{"formula": "wurtzite AlN", "case": "defect pair of a Ge-on-Al substitution and a Si-on-Al substitution, ground-state structure at each charge state q", "xc": "DFT-HSE06", "remark": "not checked against measurements", "formation enthalpy change ΔHf of the defect (q = -2, EF = E_VBM) at -1.5% hydrostatic volumetric strain [meV]": 226, "formation enthalpy change ΔHf of the defect (q = -2, EF = E_VBM) at +1.5% hydrostatic volumetric strain [meV]": -229, "formation enthalpy change of the defect in charge state -2 with -2% equibiaxial strain in the (001) plane, Fermi energy at the valence-band edge [meV]": 423, "formation enthalpy change of the defect in charge state -2 with +2% equibiaxial strain in the (001) plane, Fermi energy at the valence-band edge [meV]": -594, "ΔE_form (-1% strain, uniaxial stress ∥ [100], q = -2, EF at VBM, most stable orientation) [meV]": 70, "ΔE_form (+1% strain, uniaxial stress ∥ [100], q = -2, EF at VBM, most stable orientation) [meV]": -116}
{"formula": "3C-SiC", "case": "defect pair of a B-on-C substitution and a B-on-C substitution, ground-state structure at each charge state q", "xc": "DFT-HSE06", "remark": "not checked against measurements", "formation enthalpy change ΔHf of the defect (q = +1, EF = E_VBM) at -1.5% hydrostatic volumetric strain [meV]": 182, "formation enthalpy change ΔHf of the defect (q = +1, EF = E_VBM) at +1.5% hydrostatic volumetric strain [meV]": -182, "ΔE_form (+1% strain, uniaxial stress ∥ [110], q = +1, EF at VBM, most stable orientation) [meV]": -120}
{"formula": "monoclinic HfO2", "sg": "P21/c", "case": "C on O's site next to a vacancy of O, in its lowest form at each charge", "xc": "DFT-HSE06", "remark": "not checked against measurements", "ΔE^f (q = 0, hydrostatic, ΔV/V0 = -1.5%) [meV]": 95, "ΔE^f (q = 0, hydrostatic, ΔV/V0 = +1.5%) [meV]": -80, "change in defect formation energy at -2% biaxial strain in the (001) plane for charge state 0 [meV]": 70, "change in defect formation energy at +2% biaxial strain in the (001) plane for charge state 0 [meV]": -118, "formation energy change ΔE_form of the defect in charge state 0 (uniaxial stress ∥ [100], -1% strain) [meV]": 31, "formation energy change ΔE_form of the defect in charge state 0 (uniaxial stress ∥ [100], +1% strain) [meV]": -31}
{"formula": "hexagonal GaN", "case": "Au-on-Ga substitution, ground-state structure at each charge state q", "xc": "DFT-HSE06", "remark": "not checked against measurements", "ΔE^f (q = 0, hydrostatic, ΔV/V0 = -1.5%) [meV]": 144, "ΔE^f (q = 0, hydrostatic, ΔV/V0 = +1.5%) [meV]": -141, "change in defect formation energy at +2% biaxial strain in the (001) plane for charge state 0 [meV]": -354, "ΔE_form (-1% strain, uniaxial stress ∥ [100], q = 0, most stable orientation) [meV]": 21, "ΔE_form (+1% strain, uniaxial stress ∥ [100], q = 0, most stable orientation) [meV]": -113}
{"formula": "C", "sg": "Fd3̄m", "case": "substitutional Na, ground-state structure at each charge state q", "xc": "DFT-HSE06", "ΔE^f (q = 0, hydrostatic, ΔV/V0 = -1.5%) [meV]": 458, "ΔE^f (q = 0, hydrostatic, ΔV/V0 = +1.5%) [meV]": -452, "formation energy shift for q = 0 under -2% in-plane biaxial strain on (001), energetically preferred orientation [meV]": 1030, "formation energy shift for q = 0 under +2% in-plane biaxial strain on (001), energetically preferred orientation [meV]": -1099, "ΔE_form (-1% strain, uniaxial stress ∥ [110], q = 0, most stable orientation) [meV]": 237, "ΔE_form (+1% strain, uniaxial stress ∥ [110], q = 0, most stable orientation) [meV]": -288}
{"formula": "Si-I", "case": "defect pair of substitutional Al and substitutional Sn, ground-state structure at each charge state q", "xc": "DFT-HSE06", "remark": "the pair may not be bound", "formation enthalpy change ΔHf of the defect (q = -1, EF = E_VBM) at -1.5% hydrostatic volumetric strain [meV]": 153, "formation enthalpy change ΔHf of the defect (q = -1, EF = E_VBM) at +1.5% hydrostatic volumetric strain [meV]": -150, "strain-induced change in formation energy of the defect in charge state -1 with the Fermi level at the valence band maximum, most favourable orientation, (001) biaxial strain of -2% [meV]": 154, "strain-induced change in formation energy of the defect in charge state -1 with the Fermi level at the valence band maximum, most favourable orientation, (001) biaxial strain of +2% [meV]": -426, "ΔE_form (-1% strain, uniaxial stress ∥ [110], q = -1, EF at VBM, most stable orientation) [meV]": -18, "ΔE_form (+1% strain, uniaxial stress ∥ [110], q = -1, EF at VBM, most stable orientation) [meV]": -102}
{"formula": "θ-Al2O3", "sg": "C2/m", "case": "Mg on Al's site, in its lowest form at each charge", "xc": "DFT-HSE06", "remark": "the supercell may bias an open shell's anisotropy; not checked against measurements", "formation enthalpy change ΔHf of the defect (q = +1, EF = E_VBM) at -1.5% hydrostatic volumetric strain [meV]": 138, "formation enthalpy change ΔHf of the defect (q = +1, EF = E_VBM) at +1.5% hydrostatic volumetric strain [meV]": -140, "formation enthalpy change of the defect in charge state +1 with -2% equibiaxial strain in the (001) plane, Fermi energy at the valence-band edge [meV]": 263, "formation enthalpy change of the defect in charge state +1 with +2% equibiaxial strain in the (001) plane, Fermi energy at the valence-band edge [meV]": -281, "change in defect formation energy at -1% strain under uniaxial stress along [100], charge state +1, Fermi level at the VBM [meV]": 26, "change in defect formation energy at +1% strain under uniaxial stress along [100], charge state +1, Fermi level at the VBM [meV]": -26}